DFT results

crystal & system & functional & centre-to-ligand Ga–Cl distance [angstrom] & centre-to-ligand Ga–O distance [angstrom] & θ_Cl-Ga-Cl [°] & smallest angle between Ga–Cl and Ga–O bonds at the same Ga atom [°] & ∠(Cl–Ga–O)_max [°] & θ_O-Ga-O [°] \\
\hline
gaseous GaCl2(hfac)⁻ & doublet, anion of: dichloro(hexafluoroacetylacetonato)gallium & ωB97X-D3(BJ) & 2.173 & 1.857 & 112 & 110 & 111 & 102 \\